{"compound": "InGaZnO4 with an amorphous structure", "system": "In atom (bonded to 6 O; 3.64 Å from the defect) at interstitial H (charge -1; as H on metal; nearest metals Zn at 1.6 Å, Zn at 1.8 Å, In at 2.7 Å, In at 2.7 Å and Zn at 3.2 Å)", "method": "DFT-r2SCAN", "remark": "such values missed their lab check, which had only other elements; a learned potential made the glass; usually not the lowest form at this charge; includes a lasting rearrangement of the glass; the sign means little, as η is near 1", "quadrupole coupling constant C_Q of ¹¹⁵In [MHz]": 269, "EFG asymmetry parameter η": 0.93}